GaNi5Se2, neutral selenium vacancy defect (Vac_Se) in a sheet, 32-atom host supercell by SCAN+rVV10 (remark: doubtful) → workfunction 5.08 eV
monoclinic IrZr2P (No. 11) by r²SCAN → electronic density of states near the Fermi level (within about 0.2 eV) 0.635 states/eV per atom